{"formula": "cubic Ga12 K4 P10 Zn1(110) surface", "sg": "I-43m", "xc": "r²SCAN", "surface energy per unit area [J/m²]": 0.71}
{"formula": "monoclinic Cu1 K5 O4", "sg": "C2/c", "xc": "r2SCAN+U", "magnetization M [μB per atom]": 0.00}
{"formula": "tetragonal Ge1 O4 Zr1", "sg": "I41/amd", "xc": "r²SCAN", "degree of cancellation of the positive thermal expansivity contribution by negative-γ phonon modes at T = 300 K (r2SCAN meta-GGA) [%]": 26, "orientationally averaged coefficient of linear thermal expansion α_L at 300 K from fully quasiharmonic r²SCAN calculations [ppm/°C]": 2.7}
{"formula": "orthorhombic Cs1 Cu1 O2", "sg": "Cmcm", "case": "temperature: 300", "xc": "r2SCAN+U", "lattice thermal conductivity along the most conductive direction at 300 K (BTE, r2SCAN+U) [W/m·K]": 12.03, "average lattice thermal conductivity of the isotopically pure crystal at 300 K (BTE, r2SCAN+U) [W/m·K]": 4.88, "Γ_4ph/Γ_total of heat-carrying phonons at 300 K (r2SCAN+U, BTE) [%]": 17.0, "r2SCAN+U BTE phonon MFP at 50% thermal conductivity accumulation at 300 K [nm]": 8.9, "a-axis lattice thermal conductivity κ_lat at 300 K (r2SCAN+U, phonon BTE) [W/m·K]": 1.06, "b-axis lattice thermal conductivity κ_l at T = 300 K from Boltzmann transport theory at the r²SCAN+U level [W/m·K]": 1.27}
{"formula": "cubic Mg1 Rh2 Th1", "sg": "Fm-3m", "xc": "r2SCAN+rVV10", "magnetization M [μB per atom]": 0.00}
{"formula": "tetragonal Ag1 In1 Mn2 Se4", "sg": "I-4", "xc": "HSE06", "calculated band gap E_g [eV]": 1.86}
{"formula": "orthorhombic Al4 Co1 Mg1", "sg": "Pmma", "xc": "phonons alone in PBEsol, at 300 K", "electron λ_mfp(300 K) [nm]": 13.3}
{"formula": "tetragonal Co1 Zn1", "sg": "I41/amd", "xc": "r²SCAN", "cell volume per atom [Å³ per atom]": 12.1}